DFT results

| Compound | Case | Theory | Remark | Segregation energy relative to a substitutional site in bulk TiSi<sub>2</sub> (negative = favorable segregation) [eV] |
|---|---|---|---|---|
| Ni replacing Si at the (131) twin boundary in C54-phase TiSi<sub>2</sub> | in place of one silicon atom 1.5 Å off the boundary plane, one impurity atom per 0.73 nm², indexed with a < b < c | r²SCAN | not checked against measurements | -0.72 |
| Ti→Mg substitution at the coincident-site-lattice interface of C54 TiSi<sub>2</sub>(001) and cubic 3C-SiC(111) (Si-terminated) | on Ti site 0.8 Å from the interface plane, solute coverage 1 atom/0.59 nm², coincidence of 3:7 surface cells, twist angle 10.7°, in-plane strain in SiC of 1.6% and 1%, axes ordered a < b < c | r²SCAN | not checked against measurements; an idealized interface, with no sites tried inside the SiC | -1.23 |
| S substituting for Si at the coincidence interface of C54 TiSi2(001) with N-terminated wurtzite AlN(000-1) | substituting on the most open Si site, one solute atom per 0.79 nm², matched at 4:9 surface cells, rotated by 0.1°, AlN strained by 2.5% and 1.9%, with a the shortest axis and c the longest | r²SCAN | not checked against measurements; an idealized interface, with no sites tried inside the AlN | -0.17 |